First-principles data

| compound | symmetry | case | method | E$_{form}$ [eV] |
|---|---|---|---|---|
| monoclinic Cd$_{4}$S$_{3}$Se | Pm | neutral sulfur vacancy (V$_{\mathrm{S}}$) (site 3 of 3), 32-atom cell, from the pure elements | PBEsol | 2.77 |